{"compound": "cubic Sr3Ra", "space_group": "Pm-3m", "method": "PBEsol", "density [g/cc]": 3.65, "Fermi-level density of states [per eV per atom]": 1.00}
{"compound": "MgLi6Cl8 Suzuki phase", "method": "r²SCAN", "density [g/cc]": 2.14, "decomposition energy (negative if stable) [meV atom⁻¹]": -1, "atomisation energy per atom [eV per atom]": 3.53}
{"compound": "rhombohedral PbAg4P10", "space_group": "R3m", "method": "r²SCAN", "density [g/cc]": 4.94, "decomposition energy (negative if stable) [meV atom⁻¹]": -17, "atomisation energy per atom [eV per atom]": 3.28}
{"compound": "monoclinic Rb3N3Cl2", "space_group": "C2/m", "method": "r²SCAN", "density [g/cc]": 2.62, "decomposition energy (negative if stable) [meV atom⁻¹]": 16, "atomisation energy per atom [eV per atom]": 3.59}
{"compound": "orthorhombic SbOF", "space_group": "Pbcm", "method": "r2SCAN+D4", "density [g/cc]": 5.12, "decomposition energy (negative if stable) [meV atom⁻¹]": 53}
{"compound": "orthorhombic FeKF3", "space_group": "Cmmm", "method": "r2SCAN+U", "density [g/cc]": 3.61, "decomposition energy (negative if stable) [meV atom⁻¹]": -21}
{"compound": "triclinic AlCs2BS4", "space_group": "P-1", "method": "r²SCAN", "density [g/cc]": 2.77, "decomposition energy (negative if stable) [meV atom⁻¹]": 67, "atomisation energy per atom [eV per atom]": 4.10}
{"compound": "orthorhombic PtCaSr", "space_group": "Pnma", "method": "r²SCAN", "density [g/cc]": 6.30, "decomposition energy (negative if stable) [meV atom⁻¹]": -9, "atomisation energy per atom [eV per atom]": 3.96, "Fermi-level density of states [per eV per atom]": 0.29}